Calculated properties

Formula, Symmetry, Functional, Remark, Result
BiCrAsO6, No. 5, r2SCAN+U and HSE06, signs depend on the cell's orientation, d34 coefficient 50.8 pC/N; d36 coefficient 41.4 pC/N
Sr2MgAsP, No. 36, r2SCAN+rVV10 and r2SCAN, signs depend on the cell's orientation, d15 coefficient 0.3 pC/N; d24 coefficient -13.2 pC/N; d31 coefficient 1.5 pC/N; d32 coefficient -8.2 pC/N; d33 coefficient 7.4 pC/N
CuAu-ordered In0.5Ga0.5P, -, r2SCAN meta-GGA, signs depend on the cell's orientation, d15 coefficient 1.1 pC/N; d31 coefficient 0.8 pC/N
Ag3NbTe2Se2, No. 35, r2SCAN+rVV10 and r2SCAN, signs depend on the cell's orientation, d15 coefficient -14.3 pC/N; d24 coefficient 12.7 pC/N; d31 coefficient -2.9 pC/N; d32 coefficient 3.7 pC/N; d33 coefficient 0.4 pC/N